DFT results

r2SCAN meta-GGA run on SnSi3C2Ge2 (Pmm2), +2% biaxial strain in the (001) plane finished: cell volume per atom = 17.0 A^3/atom
PET-OMAD-S (machine-learned potential) run on silver niobate (No. 63), +0.5% strain applied along the [001] axis finished: energy difference ΔE with respect to the unstrained lattice = 0.255 meV atom⁻¹, uniaxial stress (tension positive) = 1.378 GPa
Stillinger-Weber (force field) run on CdHg3S2Se2 (No. 156) finished: cell volume per atom = 26.5 A^3/atom
DFT-LDA run on Na2Pt (No. 194) finished: cell volume per atom = 19.2 A^3/atom